formula, symmetry, functional, result
Y2NiPdO6, "P2_1/c, monoclinic", r2SCAN+U shifted to the HSE06 gap, onset of direct absorption at 1 per μm 3.11 eV; calculated onset above band gap 0.20 eV; onset of direct absorption at 10 per μm 3.23 eV; direct absorption at 589 nm 0.00 per μm; efficiency of an ideal solar cell 0.5 μm thick by direct absorption 3.2 %
Cs2Pb(SeO3)2, "R-3m, rhombohedral", DFT-r2SCAN, field gradient Vzz (Se) -33.6 ×10²¹ V/m²; field gradient's asymmetry (Se) 0.00; field gradient Vzz (O) 13.4 ×10²¹ V/m²; field gradient's asymmetry (O) 0.05; quadrupole coupling size (O) 8.30 MHz; highest NQR line (O) 2.49 MHz
Ba2AuAl, "R3m, rhombohedral", r2SCAN+rVV10, width of hyperbolic range 0.00 eV; mean interband ε2 from 800 to 2500 nm 30
cubic NiO, -, DFT-r2SCAN, mean spins with what they induce (Ni) 1.84 μB